{"formula": "CdZnNbVO7", "sg": "P1", "case": "-3% biaxial strain in the (001) plane", "xc": "DFT (PBE)", "electron effective mass m* [m0]": 2.02}
{"formula": "Pb2TiZrO6", "sg": "P4/mmm", "xc": "AM05", "remark": "doubtful", "electron effective mass m* [m0]": 0.73}
{"formula": "TeI", "case": "sheet, -0.75% biaxial strain in its plane", "xc": "DFT (PBEsol)", "electron effective mass m* [m0]": 0.19}
{"formula": "Hf2ZrS6", "sg": "R-3", "xc": "PBE+D3(BJ)", "electron effective mass m* [m0]": 0.57}
{"formula": "Mg4CdZnAs4", "sg": "Pm", "case": "(100) plane strained biaxially by -1.5%", "xc": "DFT (PBEsol)", "electron effective mass m* [m0]": 0.21}
{"formula": "NaI", "sg": "Fm-3m", "xc": "MS2", "electron effective mass m* [m0]": 0.29}
{"formula": "CaSi6N8", "sg": "Imm2", "xc": "DFT (PBEsol)", "electron effective mass m* [m0]": 1.45}
{"formula": "GeSi7", "sg": "Pmm2", "case": "+4.5% shear deformation between [100] and [010]", "xc": "r2SCAN meta-GGA", "electron effective mass m* [m0]": 0.27}
{"formula": "MgCdWGeO6", "sg": "R3", "xc": "mBJ", "electron effective mass m* [m0]": 1.88}
{"formula": "SrAl2SnO6", "sg": "I-42m", "xc": "DFT (PBE)", "electron effective mass m* [m0]": 0.33}
{"formula": "cubic antimony trioxide", "xc": "rev-vdW-DF2", "electron effective mass m* [m0]": 0.56}
{"formula": "Mg3ZnS3Se", "sg": "Pmm2", "case": "(001) plane strained biaxially by -1%", "xc": "WC", "electron effective mass m* [m0]": 0.21}